Simulation summary

orthorhombic CdSbSnBr [Pmmn], +1.5% uniaxial deformation along [010], cell otherwise fixed; DFT-PBEsol; average nearest-neighbour interatomic distance: 3.036 Å; distance from cadmium to the closest atom in its first coordination shell: 2.949 Å; largest Cd–ligand distance in the first coordination shell: 3.010 Å
tetragonal PtNi3Al4 [P4/mmm]; DFT-PBE; computed band gap: 0.00 eV
InBN2 [P3m1]; DFT-PBE; crystal density: 5.946 g/cc; average nearest-neighbour interatomic distance: 1.753 Å; unit-cell parameter a: 3.077 Å; lattice parameter c: 10.47 Å; average distance from the In site to its 4 nearest neighbors: 2.089 Å
15R-SiC [R3m]; BLYP; electron effective mass m*: 0.37 m₀; vs measured: electron mass = 1 m_e (15R)
monoclinic TiPtPd2Si4 [Pm], at 10 gigapascals; DFT (LDA); average volume per atom: 13.6 Å³/atom
orthorhombic RuCoNi3Al5 [Amm2], ε_[010] = +1.5%, uniaxial; DFT-PBE; density of states N(E) averaged over approximately E_F ± 0.2 eV: 0.470 states/eV per atom; spin polarization near the Fermi level: -6.68 %; maximum local spin moment: 0.621 μ_B; strain energy E_s: 2.050 meV per atom; σ (uniaxial, tension positive): 3.610 GPa
GeSe, sheet; DFT-r2SCAN; minimum optical phonon frequency ω_min at the Γ point (imaginary modes negative): 188.6 cm⁻¹
tetragonal CdSn2ZnO4 [I4mm], at the lattice parameters of MgSn2ZnO4; PBE+D3(BJ); average nearest-neighbour interatomic distance: 2.082 Å; average distance from the Cd site to its 4 nearest neighbors: 2.259 Å
tetragonal Li2FeTe2 [P-4m2]; HSEsol (remark: not the ground state); maximum local spin moment: 3.588 μ_B
trigonal ZrWMo4N6 [P3m1], ε_[1-100] = +1.5%, uniaxial; CHGNet 0.3.0 (machine-learned potential); strain energy E_s: 0.710 meV per atom; σ (uniaxial, tension positive): 1.825 GPa
AuIn [P3m1]; DFT-PBE; E_f: -0.06 eV per atom; vs measured: AuIn (phase not stated): formation enthalpy = -10.8 kcal/mol (298.15 K)
orthorhombic YScAlN3 [Imm2], ε_[001] = +1.2%, uniaxial; DFT-r2SCAN; average volume per atom: 11.7 Å³/atom